Simulation summary

Carbon on the oxygen site complexed with calcium on the zirconium site in monoclinic ZrO₂ (P2₁/c) was studied in DFT (r2SCAN), where its lowest obtained energy ΔE_min at 4.63 Å defect spacing and charge -4, measured from the closest-pair configuration equals -0.73 eV and its lowest obtained energy ΔE_min at 4.94 Å defect spacing and charge -4, measured from the closest-pair configuration equals -0.84 eV. Mg₂GeSe₄ (I4̄2m) was studied in r²SCAN+rVV10, where its mean atomic volume equals 26 A^3/atom. The (110) surface of K2ZnCl4 (Pna21) (ending in 2 Cl over K) was studied in r²SCAN+rVV10, where its offset of occupied surface levels above the VB edge equals 0.42 eV and its average surface stress (fxx + fyy)/2 (positive in tension) equals 0.0 N/m. Within DFT (r2SCAN), a (101̄0)-oriented surface of lanthanum beryllium vanadium sulfide La₃BeVS₇ (P6₃) (outermost layer La, subsurface S, S and BeS, from the bulk band edges) is found to have an ionisation energy of 2.5 eV.